{"compound": "NbTa4Mo", "space_group": "C2/m, no. 12", "method": "HSE06", "bulk modulus [GPa]": 209}
{"compound": "B1 zinc selenide", "system": "at 4 GPa", "method": "rSCAN", "density of states N(E) averaged over approximately EF ± 0.2 eV [states/eV per atom]": 0.262, "mean carrier speed at the Fermi energy [10⁵ m/s]": 4.369}
{"compound": "CaAgZnSi2", "space_group": "F222, no. 22", "system": "I-4m2-type ordering", "method": "AM05", "density of states N(E) averaged over approximately EF ± 0.4 eV [states/eV per atom]": 0.208}
{"compound": "Zr5SnN8", "space_group": "F-43m, no. 216", "method": "HSE06", "E_form [eV/atom]": -1.33}
{"compound": "C4H7BrINSe2", "space_group": "Cc", "method": "HSE06", "calculated bandgap energy [eV]": 3.40}
{"compound": "KSbI4", "space_group": "C2/m, no. 12", "system": "(100) biaxial strain, ε = +0.75%", "method": "HSE06+D3", "lattice parameter a [Å]": 14.00, "lattice constant b [Å]": 4.496, "cell length c [Å]": 8.771, "density ρ [g/cm3]": 4.141, "nearest-neighbor distance averaged over all atoms [Å]": 3.101, "smallest first-neighbour distance of iodine [Å]": 2.996}
{"compound": "BaSr3Ti4O12", "space_group": "Amm2, no. 38", "method": "LAK", "remark": "doubtful", "directional harmonic mean hole mass ⟨1/mh*⟩⁻¹ [m0]": 1.204}
{"compound": "Sr4Pd3Au5Sn2Ge6", "space_group": "Fmm2", "method": "r2SCAN", "E_form [eV/atom]": -0.60}